First-principles data

[r²SCAN+SOC] Zr4InGeN2 in P-6m2, No. 187, (11-20) surface, thickness t = 6.5 Å: average DOS within approximately ±0.2 eV of the Fermi level = 0.520 states/eV per atom